Simulation summary

| Compound | Space group | Functional | Cell volume per atom [Å^3/atom] |
|---|---|---|---|
| Tl₃Mn₂Br₈ (thallium manganese bromide) | C2/m, monoclinic | r²SCAN+U+rVV10 | 34 |
| NbOBr₃ | P-42₁m, tetragonal | r²SCAN+rVV10 | 26 |